Simulation summary

monoclinic CoGa (010) surface (space group P2_1, no. 4)
functional: r²SCAN
surface energy σ: 1.5 J m-2

rhombohedral LuSb3O6 (space group R-3, no. 148)
functional: r²SCAN
calculated energy band gap: 3.0 eV

tetragonal HfZrTi2Sb2 (space group I4mm, no. 107), wavelength: 555, thickness: 200
functional: PBEsol
yellowness (b*): 8
chroma: 8
solar-weighted absorptance of a planar surface: 45 %
daylight transmittance at a film thickness of 200 nm: 0.00 %
width of the photon-energy range with indefinite permittivity: 0.00 eV
ΔR between polarizations at 555 nm: 8 points

SrLaZnRuO6 (space group P21)
functional: r²SCAN
volume per atom: 12 Å3/atom